First-principles data

We ran r²SCAN on AuSiAs (space group P1) and found that its lattice constant a is 4.815 Å, its b-axis lattice constant is 4.815 Å and its c-axis lattice parameter is 6.239 Å.
We ran HSE12s on a (100) thin film of Ba2CdB2O6 (≈8 Å thick, Ba → Pb substitution at the outermost Ba sites) and found that its calculated smallest valence-to-conduction band gap at the same k-point is 4.485 eV.
We ran optB88-vdW on a V_Sc^0 center (site 2 of 2) in Sc2GaAl2N5 (space group R3m, #160) (40-atom host supercell) and found that its largest atomic spin magnetic moment is 0.126 μB.
When VWMoMn (space group F-43m, #216) is calculated with PBE0, the calculated largest Eg near the Fermi energy is 0.528 eV and the calculated HOMO-LUMO gap is 0.528 eV.